formula & space group & theory & result \\
\hline
P2O5 & Fdd2 & r²SCAN & rms displacement along one axis at 298 K (P) 0.087 Å; rms displacement along one axis at 298 K (O) 0.115 Å \\
cubic La3Cu3Bi4 & I-43d & r²SCAN+rVV10 & rms displacement along one axis at 298 K (La) 0.085 Å; rms displacement along one axis at 298 K (Cu) 0.099 Å; rms displacement along one axis at 298 K (Bi) 0.081 Å \\
monoclinic AgCuGeSe3 & Cc & r²SCAN & rms displacement along one axis at 298 K (Ag) 0.181 Å; rms displacement along one axis at 298 K (Cu) 0.147 Å; rms displacement along one axis at 298 K (Ge) 0.108 Å; rms displacement along one axis at 298 K (Se) 0.122 Å \\
cubic Mg3Ni20P6 & Fm-3m & r²SCAN & rms displacement along one axis at 298 K (Mg) 0.087 Å; rms displacement along one axis at 298 K (Ni) 0.080 Å; rms displacement along one axis at 298 K (P) 0.065 Å \\
hexagonal digallium trisulfide & P6_1 & r²SCAN & rms displacement along one axis at 298 K (Ga) 0.101 Å; rms displacement along one axis at 298 K (S) 0.107 Å \\
eta-Mo4Ni2C & - & r²SCAN & rms displacement along one axis at 298 K (Mo) 0.060 Å; rms displacement along one axis at 298 K (Ni) 0.065 Å; rms displacement along one axis at 298 K (C) 0.065 Å \\
CaCu5-type SrPt5 & - & r²SCAN & rms displacement along one axis at 298 K (Sr) 0.098 Å; rms displacement along one axis at 298 K (Pt) 0.074 Å \\
MoZn6 & Fm-3m & r²SCAN & rms displacement along one axis at 298 K (Mo) 0.062 Å; rms displacement along one axis at 298 K (Zn) 0.096 Å \\